Benchmark for Bi4TeS2 (R-3m)

Density: calculated: rev-vdW-DF2 8.01 g/cm³; r2SCAN+D4 7.97 g/cm³; r2SCAN+rVV10 8.04 g/cm³ | experiment: 8.1 g/cm³ (joseite A, natural mineral); 8.18 g/cm³ (joséite, measured on natural mineral); 8.23 g/cm³ (joséite)